First-principles data

orthorhombic Mg₅CuAg₆ in Immm
functional: r2SCAN
formation energy: -0.15 eV/atom

rhombohedral Sc₃Hf₄TaN₈ in R3̄m
functional: r2SCAN
formation energy: -1.95 eV/atom

KNa2PbF8 in P2/m
functional: r2SCAN
formation energy: -2.43 eV/atom

orthorhombic Y₂Au₈Ga in Immm
functional: r2SCAN
formation energy: -0.55 eV/atom

Tb4Ni13C4 in Cmmm
functional: r2SCAN
formation energy: -0.35 eV/atom

orthorhombic Er₂NiSn₆ in Cmmm
functional: r2SCAN
formation energy: -0.46 eV/atom

Tl3AtF2 in P21/m
functional: r²SCAN+rVV10
formation energy: -1.45 eV/atom

orthorhombic IrPtZn₆ in Fmmm
functional: r2SCAN
formation energy: -0.26 eV/atom

orthorhombic Y₂GaSi in Amm2
functional: r2SCAN
formation energy: -0.86 eV/atom

La4Al3Si in Pmm2
functional: r2SCAN
formation energy: -0.53 eV/atom

orthorhombic K₂MnO₄ (potassium manganate) in Pnma
functional: r²SCAN+U
formation energy: -1.69 eV/atom
expt.: formation enthalpy -1180 kJ/mol (orthorhombic)

tetragonal LiRaZr₂F₁₁ in I4/m
functional: r2SCAN
formation energy: -4.01 eV/atom

monoclinic Ag₂CuFeF₇ in C2/c
functional: r²SCAN+U
formation energy: -1.91 eV/atom

monoclinic Gd₅Ir₂ in C2/c
functional: r2SCAN
formation energy: -0.62 eV/atom

monoclinic La₂PdZn₂ in C2/m
functional: r2SCAN
formation energy: -0.54 eV/atom

monoclinic Ca₆Sb₃P in P2₁/c
functional: r²SCAN+rVV10
formation energy: -1.19 eV/atom

cubic Fr₂OsBr₆ in Fm3̄m
functional: r²SCAN+rVV10
formation energy: -1.11 eV/atom

Y3CoTe in P21/m
functional: r²SCAN+rVV10
formation energy: -0.68 eV/atom

orthorhombic ScPtSi₂ in Pnma
functional: r2SCAN
formation energy: -0.90 eV/atom

cubic MnNiPdGa in F4̄3m
functional: r2SCAN
formation energy: -0.43 eV/atom

triclinic Cr₂Ti₄O₁₁ in P1̄
functional: r²SCAN+U
formation energy: -3.00 eV/atom

monoclinic La₂PtCu in P2₁/m
functional: r2SCAN
formation energy: -0.73 eV/atom

monoclinic La₂NpO₆ in C2/m
functional: r²SCAN+U
formation energy: -3.50 eV/atom

Cs2BaIn2I6 in C2/m
functional: r²SCAN+rVV10
formation energy: -1.31 eV/atom

tetragonal NbFePd₁₄ in P4/mmm
functional: r2SCAN
formation energy: -0.18 eV/atom

orthorhombic SrCa₁₄Y in Amm2
functional: r2SCAN
formation energy: 0.03 eV/atom

trigonal Ti₃Fe₈Pt in P3m1
functional: r2SCAN
formation energy: -0.22 eV/atom

ZrTi3Co2 in Cmcm
functional: r2SCAN
formation energy: -0.17 eV/atom

monoclinic TlMn₃O₈ in C2/m
functional: r²SCAN+U
formation energy: -1.27 eV/atom

orthorhombic Ni₅RuGa₆ in Cmmm
functional: r2SCAN
formation energy: -0.35 eV/atom

Ca3Au2Zn in P4/mmm
functional: r2SCAN
formation energy: -0.61 eV/atom

cubic AuTi₂S₄ in Fd3̄m
functional: r2SCAN
formation energy: -1.20 eV/atom